DFT results

We ran RPBE//r²SCAN+rVV10 on the reaction NH3(g) → NH2* + H* (dissociative adsorption; NH2 goes to the Ga atom and H to the N atom) at two bonded surface atoms (bare Ga and bare N) on clean GaN(10-10) surface (1.32 nm² surface cell) (remark: r2SCAN+rVV10 missed its lab check on barriers; a state may be no true minimum) and found that its ΔE‡_rev is 1.13 eV.